Computed values

- OF2 (Aea2), element: F: BSE on r²SCAN BSE core-exciton binding energy of the first F K-edge peak 10.1 eV, F K-edge linear dichroism 4.17 Mb